Relaxed structures from a DFT study of Si on As's site at the Al core of the 30° Shockley partial in AlAs (F-43m)

They can include metastable forms and reference structures, such as a clean host or a free molecule. Learned potentials proposed many of the starting structures, and made any amorphous part.

The defect in the dipole's cell (Al288As287Si, charge -1), relaxed in r2SCAN:
576
Lattice="21.4726 -19.6914 0.9582 20.3661 19.6914 -0.876 0 0 16.0645" pbc="T T T"
As 12.513 9.421 -0.379
Al 14.853 10.23 -0.252
Al 28.769 10.233 -0.315
As 17.218 6.142 -0.207
As 24.187 6.13 -0.178
Al 26.501 6.943 -0.234
Al 19.543 6.954 -0.175
As 19.513 9.41 -0.188
As 26.464 9.401 -0.236
Al 21.834 10.225 -0.184
As 14.88 12.686 -0.226
Al 17.208 13.516 -0.153
Al 24.146 13.499 -0.178
Al 24.26 3.672 -0.122
As 21.833 12.684 -0.147
As 17.273 15.974 -0.068
As 24.169 15.959 -0.101
Al 15.238 0.418 0.036
Al 22.069 0.399 0.024
Al 19.603 16.808 -0.041
As 12.993 -0.46 0.124
Al 26.91 -2.862 0.217
Al 13.014 -2.924 0.279
As 31.696 -3.59 0.36
Al 10.742 -6.309 0.464
Al 31.675 -6.07 0.465
As 10.777 -3.897 0.469
As 8.4 -7.014 0.592
Al 6.1 -2.899 0.71
Al 34.058 -2.805 0.81
As 6.151 -0.425 0.85
Al 3.91 0.446 0.957
As 41.294 -0.422 1.07
Al 38.988 0.405 1.125
As 34.225 -0.369 1.245
As 4.237 2.889 1.206
Al 6.595 3.691 1.271
As 6.654 6.151 1.371
Al 34.551 3.744 1.472
As 34.583 6.199 1.514
As 32.24 3.018 1.633
Al 8.999 6.942 1.551
Al 11.348 10.275 1.605
As 11.44 2.822 1.663
As 13.707 6.141 1.706
Al 29.956 7.007 1.657
As 29.936 9.455 1.676
As 9.598 -0.613 1.756
Al 13.764 3.683 1.782
Al 27.728 3.678 1.824
As 20.707 6.133 1.84
As 27.663 6.142 1.769
Al 23.026 6.947 1.83
Al 16.041 6.955 1.789
As 16.024 9.412 1.767
As 22.992 9.405 1.82
Al 18.351 10.232 1.819
Al 25.308 10.217 1.78
As 25.298 12.674 1.813
As 30.082 -0.426 1.916
As 18.458 2.861 1.889
As 25.421 2.858 1.892
Al 20.778 3.677 1.901
As 18.365 12.69 1.856
Al 20.686 13.511 1.873
Al 23.057 16.805 1.936
As 23.252 -0.421 2.036
Al 25.561 0.4 2.002
As 20.74 15.971 1.959
As 16.304 -0.414 2.099
Al 11.787 0.407 2.052
Al 18.608 0.409 2.051
As 18.763 -16.818 2.209
Al 21.071 -15.988 2.17
As 21.143 -13.526 2.246
Al 21.138 -6.149 2.248
As 21.078 -3.691 2.178
Al 16.436 -2.872 2.208
Al 23.397 -2.876 2.18
Al 16.524 -12.694 2.307
Al 23.464 -12.706 2.254
As 16.529 -10.235 2.332
As 23.491 -10.245 2.281
Al 18.842 -9.423 2.285
Al 25.818 -9.428 2.323
As 18.821 -6.964 2.267
As 25.812 -6.968 2.293
Al 14.179 -6.167 2.35
As 14.138 -3.706 2.307
As 28.099 -3.686 2.267
Al 30.427 -2.827 2.297
Al 32.224 0.661 2.302
Al 28.142 -6.143 2.362
Al 9.563 -3.015 2.396
As 30.497 -10.272 2.465
Al 11.893 -9.454 2.464
As 11.878 -7.003 2.496
As 32.841 -6.94 2.508
Al 7.238 -6.206 2.611
Al 35.188 -6.151 2.725
As 7.253 -3.754 2.667
Al 7.502 0.418 2.735
As 35.241 -3.693 2.809
Al 37.594 -2.882 2.908
As 2.85 -0.422 2.977
Al 0.556 0.419 3.036
As 37.827 -0.429 3.116
Al 35.519 0.367 3.222
As 7.819 2.828 3.264
As 35.666 2.855 3.447
Al 33.432 6.993 3.541
Al 10.188 3.597 3.603
As 10.182 6.08 3.589
As 12.513 9.42 3.638
Al 31.149 3.818 3.672
As 31.101 6.256 3.662
Al 12.512 6.946 3.691
Al 28.778 10.245 3.698
As 14.943 2.858 3.829
As 28.889 2.858 3.823
As 17.213 6.132 3.811
As 24.191 6.135 3.836
Al 19.54 6.95 3.843
Al 26.504 6.955 3.78
As 19.516 9.408 3.828
As 26.47 9.414 3.779
Al 14.849 10.239 3.762
Al 21.837 10.227 3.833
As 14.869 12.702 3.789
Al 24.163 13.509 3.838
As 21.948 2.858 3.917
Al 17.277 3.675 3.88
Al 24.259 3.676 3.892
As 21.847 12.688 3.869
Al 17.202 13.515 3.866
As 24.218 15.975 3.913
As 26.689 -0.42 4.044
Al 22.093 0.402 4.032
Al 28.999 0.379 3.961
As 17.258 15.973 3.962
Al 19.587 16.805 3.979
As 19.792 -0.419 4.052
Al 15.083 0.41 4.074
As 22.225 -16.809 4.172
Al 17.6 -16 4.23
Al 24.551 -15.981 4.18
As 17.606 -3.696 4.212
As 24.575 -3.695 4.21
Al 19.913 -2.874 4.177
Al 26.901 -2.867 4.243
As 12.746 -0.427 4.189
As 17.667 -13.53 4.301
As 24.627 -13.52 4.265
Al 19.98 -12.708 4.262
Al 26.959 -12.704 4.328
As 20 -10.244 4.29
As 26.996 -10.239 4.344
Al 22.32 -9.427 4.285
As 15.352 -6.975 4.342
As 22.305 -6.967 4.265
Al 17.66 -6.153 4.277
Al 24.631 -6.152 4.288
Al 12.956 -2.882 4.3
As 13.067 -10.253 4.442
Al 15.373 -9.431 4.352
Al 29.332 -9.417 4.449
As 29.347 -6.943 4.395
As 31.708 -3.584 4.377
Al 10.687 -6.149 4.488
Al 31.679 -6.07 4.483
As 10.643 -3.656 4.5
As 8.392 -6.991 4.607
Al 6.173 -2.898 4.721
Al 34.091 -2.844 4.825
As 6.442 -0.432 4.816
Al 4.1 0.414 4.943
Al 32.286 0.667 4.89
As 41.217 -0.422 5.095
Al 38.916 0.41 5.168
As 4.269 2.872 5.213
As 34.426 -0.44 5.268
Al 6.614 3.681 5.27
As 6.664 6.144 5.375
Al 34.572 3.749 5.48
As 34.591 6.202 5.531
Al 9.004 6.942 5.561
Al 11.348 10.275 5.621
As 11.396 2.792 5.704
As 32.281 3 5.656
As 13.695 6.122 5.726
Al 29.949 7.014 5.686
As 29.933 9.461 5.695
Al 13.74 3.658 5.807
Al 27.719 3.681 5.817
As 27.658 6.145 5.781
Al 16.032 6.946 5.803
Al 23.027 6.946 5.845
As 16.02 9.406 5.777
As 22.991 9.403 5.837
Al 18.349 10.227 5.833
Al 25.306 10.213 5.798
As 25.293 12.669 5.835
As 18.463 2.861 5.903
As 25.413 2.859 5.904
Al 20.781 3.676 5.916
As 20.709 6.133 5.856
As 18.366 12.686 5.868
Al 20.688 13.51 5.883
Al 23.062 16.809 5.936
As 30.277 -0.363 5.96
Al 18.622 0.408 6.035
Al 25.53 0.401 6.033
As 20.745 15.97 5.965
As 16.324 -0.421 6.052
As 23.23 -0.424 6.063
As 18.746 -16.816 6.227
Al 21.061 -15.987 6.188
As 21.074 -3.693 6.2
Al 16.437 -2.877 6.207
Al 23.392 -2.877 6.199
As 21.138 -13.524 6.264
Al 16.53 -12.69 6.325
Al 23.459 -12.699 6.271
As 23.491 -10.238 6.297
Al 18.843 -9.422 6.304
Al 25.82 -9.421 6.341
As 18.819 -6.963 6.289
As 25.82 -6.959 6.31
Al 14.183 -6.172 6.349
Al 21.136 -6.15 6.268
As 14.139 -3.714 6.284
As 28.124 -3.665 6.28
Al 30.457 -2.793 6.32
Al 11.656 0.393 6.271
As 16.531 -10.232 6.354
Al 11.892 -9.456 6.448
As 11.88 -7.007 6.442
Al 28.152 -6.128 6.379
As 30.498 -10.274 6.479
As 32.838 -6.941 6.527
Al 7.233 -6.217 6.64
Al 9.535 -3.011 6.633
As 7.23 -3.77 6.722
Al 35.182 -6.15 6.754
As 35.225 -3.692 6.857
Al 37.576 -2.874 6.94
As 2.877 -0.415 6.917
Al 0.577 0.419 7
Al 7.368 0.443 6.959
As 37.767 -0.416 7.175
As 9.54 -0.604 7.255
Al 35.456 0.429 7.32
As 7.78 2.863 7.302
As 35.664 2.892 7.478
Al 10.165 3.614 7.634
As 10.173 6.091 7.607
Al 33.425 7.003 7.556
Al 31.129 3.757 7.672
As 31.109 6.212 7.666
Al 12.508 6.948 7.707
As 12.513 9.42 7.653
Al 28.768 10.235 7.717
As 14.966 2.86 7.842
As 28.858 2.881 7.83
As 17.217 6.142 7.825
Al 26.5 6.944 7.799
As 19.513 9.41 7.845
As 26.464 9.402 7.796
Al 14.852 10.232 7.775
Al 21.834 10.225 7.85
As 14.878 12.689 7.8
Al 29.034 0.427 7.918
As 21.945 2.855 7.936
Al 17.287 3.688 7.892
Al 24.259 3.673 7.911
As 24.186 6.131 7.854
Al 19.543 6.954 7.858
As 21.833 12.683 7.886
Al 17.207 13.516 7.878
Al 24.146 13.499 7.855
As 24.169 15.959 7.933
As 26.725 -0.41 8.029
As 17.271 15.973 7.972
Al 19.602 16.808 7.991
As 19.756 -0.416 8.076
Al 15.237 0.418 8.068
Al 22.068 0.399 8.057
As 22.231 -16.81 8.178
Al 24.559 -15.983 8.183
As 17.588 -3.69 8.23
As 24.582 -3.69 8.223
Al 19.9 -2.872 8.195
As 12.993 -0.46 8.157
Al 17.605 -15.993 8.258
As 17.669 -13.526 8.321
As 24.629 -13.523 8.272
Al 19.981 -12.706 8.282
Al 26.964 -12.715 8.338
As 20.003 -10.243 8.307
Al 22.322 -9.425 8.303
As 22.31 -6.965 8.28
Al 17.649 -6.149 8.295
Al 24.634 -6.148 8.303
Al 13.014 -2.924 8.312
Al 26.909 -2.86 8.253
As 26.996 -10.248 8.358
Al 15.362 -9.426 8.369
As 15.336 -6.966 8.361
As 29.341 -6.95 8.412
As 31.693 -3.597 8.4
As 13.046 -10.23 8.457
Al 29.33 -9.424 8.464
Al 10.742 -6.309 8.497
Al 31.673 -6.077 8.505
As 10.777 -3.896 8.502
As 8.399 -7.013 8.624
Al 6.1 -2.899 8.743
Al 34.052 -2.807 8.866
As 6.151 -0.425 8.882
Al 3.91 0.445 8.99
As 41.288 -0.422 9.092
Al 38.983 0.407 9.164
As 4.236 2.888 9.239
As 34.209 -0.371 9.263
Al 6.594 3.69 9.303
As 6.653 6.149 9.404
Al 34.55 3.748 9.518
As 34.582 6.202 9.543
Al 8.998 6.94 9.584
Al 11.346 10.271 9.638
As 11.44 2.822 9.695
As 32.242 3.016 9.667
As 13.707 6.141 9.739
Al 29.956 7.008 9.688
As 29.936 9.456 9.706
As 9.598 -0.613 9.79
Al 13.764 3.684 9.814
As 27.663 6.142 9.799
Al 16.04 6.958 9.82
As 16.022 9.415 9.797
Al 25.307 10.217 9.813
As 25.298 12.675 9.846
As 30.082 -0.44 9.947
As 18.458 2.862 9.922
As 25.42 2.858 9.922
Al 20.778 3.677 9.933
Al 27.728 3.678 9.858
As 20.707 6.133 9.873
Al 23.026 6.947 9.863
As 22.992 9.405 9.853
Al 18.349 10.234 9.851
As 18.362 12.692 9.889
Al 20.683 13.513 9.905
Al 25.562 0.4 10.034
As 20.737 15.972 9.992
Al 23.054 16.805 9.968
As 16.304 -0.414 10.131
As 23.253 -0.421 10.066
Al 11.787 0.407 10.085
Al 18.608 0.409 10.084
As 18.762 -16.817 10.242
Al 21.071 -15.988 10.202
As 21.078 -3.691 10.21
Al 16.437 -2.871 10.24
Al 23.397 -2.875 10.212
As 21.143 -13.526 10.279
Al 16.524 -12.692 10.342
Al 23.463 -12.707 10.286
As 23.489 -10.246 10.313
Al 18.842 -9.422 10.317
As 18.821 -6.963 10.299
As 25.808 -6.971 10.325
Al 21.138 -6.148 10.28
As 14.138 -3.706 10.339
As 28.092 -3.691 10.298
Al 30.421 -2.84 10.343
As 16.529 -10.234 10.364
Al 25.816 -9.43 10.355
Al 14.179 -6.167 10.382
Al 28.137 -6.146 10.397
Al 9.563 -3.015 10.429
Al 32.212 0.665 10.369
As 30.495 -10.277 10.498
Al 11.893 -9.454 10.497
As 11.878 -7.003 10.528
As 32.839 -6.948 10.543
Al 7.238 -6.206 10.644
As 7.253 -3.754 10.7
Al 35.184 -6.153 10.754
As 35.232 -3.709 10.847
Al 7.501 0.417 10.769
Al 37.575 -2.873 10.944
As 2.843 -0.422 11.007
As 37.82 -0.422 11.134
Al 0.547 0.418 11.066
Al 35.489 0.346 11.307
As 7.819 2.828 11.297
As 35.672 2.857 11.474
Al 10.187 3.596 11.636
As 10.181 6.079 11.621
Al 33.432 6.991 11.576
Al 31.148 3.815 11.707
As 31.101 6.256 11.689
Al 12.511 6.946 11.724
As 12.513 9.419 11.671
Al 28.779 10.244 11.731
As 17.212 6.134 11.843
Al 26.506 6.955 11.812
As 26.471 9.414 11.811
Al 14.848 10.241 11.794
As 14.865 12.7 11.822
As 14.943 2.858 11.862
As 21.948 2.858 11.949
As 28.887 2.857 11.853
Al 17.277 3.677 11.912
Al 24.26 3.675 11.924
As 24.192 6.135 11.868
Al 19.539 6.951 11.875
As 19.514 9.41 11.86
Al 21.836 10.228 11.865
As 21.845 12.689 11.9
Al 17.195 13.521 11.898
Al 24.161 13.51 11.87
As 24.216 15.975 11.945
Al 29.008 0.379 11.993
As 17.25 15.978 11.993
Al 19.577 16.809 12.011
As 19.794 -0.419 12.084
As 26.692 -0.419 12.071
Al 15.083 0.411 12.107
Al 22.094 0.402 12.064
As 22.221 -16.811 12.204
Al 24.548 -15.983 12.213
As 17.606 -3.696 12.244
As 24.574 -3.695 12.242
Al 19.913 -2.874 12.21
As 12.746 -0.427 12.221
Al 17.593 -15.993 12.263
As 17.671 -13.525 12.334
As 24.625 -13.523 12.298
Al 19.981 -12.705 12.295
As 20.001 -10.242 12.323
Al 22.32 -9.426 12.318
As 22.305 -6.966 12.297
Al 17.661 -6.153 12.309
Al 24.63 -6.152 12.32
Al 12.956 -2.882 12.332
Al 26.899 -2.866 12.275
Al 26.956 -12.707 12.361
As 26.992 -10.244 12.376
Al 15.373 -9.431 12.385
As 15.352 -6.975 12.374
As 29.339 -6.954 12.427
As 31.7 -3.606 12.402
As 13.068 -10.254 12.474
Al 29.327 -9.424 12.481
Al 10.688 -6.149 12.521
Al 31.667 -6.075 12.514
As 10.644 -3.657 12.533
As 8.393 -6.992 12.64
Al 6.171 -2.898 12.754
As 6.438 -0.431 12.848
Al 34.079 -2.789 12.852
Al 4.094 0.414 12.975
Al 32.314 0.65 12.963
As 41.21 -0.419 13.127
Al 38.901 0.403 13.198
As 4.267 2.872 13.245
Si 34.411 -0.447 13.309
Al 6.612 3.68 13.302
As 6.663 6.143 13.408
Al 34.573 3.736 13.512
As 34.592 6.196 13.563
Al 9.003 6.94 13.593
As 11.396 2.792 13.736
As 32.274 3.008 13.683
Al 29.953 7.012 13.716
As 29.935 9.459 13.727
Al 11.346 10.277 13.653
Al 13.74 3.659 13.84
Al 27.72 3.681 13.846
As 13.694 6.123 13.759
As 27.659 6.145 13.813
Al 16.031 6.948 13.836
As 16.019 9.407 13.811
Al 25.306 10.213 13.83
As 18.464 2.862 13.935
As 25.413 2.857 13.936
Al 20.782 3.676 13.948
As 20.709 6.133 13.888
Al 23.028 6.945 13.877
As 22.991 9.403 13.869
Al 18.347 10.229 13.865
As 18.364 12.688 13.898
As 25.292 12.669 13.867
Al 20.685 13.512 13.915
As 30.261 -0.36 13.991
As 20.742 15.972 13.995
Al 23.059 16.81 13.968
As 16.325 -0.421 14.084
As 23.231 -0.424 14.095
Al 18.623 0.408 14.067
Al 25.533 0.398 14.06
Al 21.054 -15.989 14.22
As 21.075 -3.693 14.233
Al 16.438 -2.877 14.24
Al 23.393 -2.877 14.231
As 18.741 -16.819 14.258
As 21.137 -13.525 14.296
Al 23.457 -12.7 14.304
As 23.49 -10.239 14.329
Al 18.843 -9.421 14.337
As 18.819 -6.963 14.321
As 25.818 -6.96 14.342
Al 21.136 -6.15 14.3
As 14.139 -3.714 14.317
As 28.123 -3.667 14.311
Al 30.457 -2.787 14.333
Al 11.656 0.393 14.303
Al 16.528 -12.69 14.357
As 16.531 -10.232 14.386
Al 25.818 -9.422 14.374
Al 14.183 -6.172 14.382
Al 28.15 -6.129 14.409
As 30.497 -10.276 14.511
Al 11.893 -9.458 14.48
As 11.881 -7.009 14.475
As 32.838 -6.943 14.556
Al 7.233 -6.218 14.672
Al 9.535 -3.011 14.665
Al 35.183 -6.149 14.792
As 7.23 -3.77 14.754
As 35.224 -3.703 14.878
Al 37.562 -2.864 14.97
As 2.873 -0.414 14.951
Al 0.57 0.419 15.032
Al 7.367 0.443 14.991
As 37.773 -0.411 15.22
As 9.54 -0.604 15.286
Al 35.437 0.419 15.296
As 7.78 2.863 15.334
As 35.669 2.89 15.514
As 10.173 6.091 15.64
Al 33.428 6.999 15.584
Al 10.165 3.614 15.666
Al 31.128 3.759 15.693
As 31.11 6.214 15.702
Al 12.508 6.949 15.74
Al 29.025 0.428 15.939
As 14.966 2.86 15.874
As 28.856 2.883 15.862
Al 17.287 3.688 15.924
As 21.946 2.855 15.969
As 19.758 -0.416 16.108
As 26.721 -0.413 16.065
As 22.228 -16.811 16.21
Al 24.556 -15.984 16.215
Al 19.9 -2.872 16.227
Al 17.6 -15.992 16.288
As 24.629 -13.523 16.304
Al 19.981 -12.705 16.313
As 20.004 -10.242 16.339
Al 22.322 -9.425 16.335
As 22.31 -6.965 16.313
Al 17.649 -6.149 16.327
Al 24.634 -6.148 16.335
As 17.588 -3.69 16.262
As 24.583 -3.69 16.256
As 17.671 -13.524 16.352
Al 26.964 -12.714 16.37
As 26.996 -10.247 16.39
Al 15.362 -9.426 16.401
As 15.336 -6.966 16.394
As 29.343 -6.947 16.443
As 13.047 -10.232 16.49
Al 29.331 -9.421 16.495
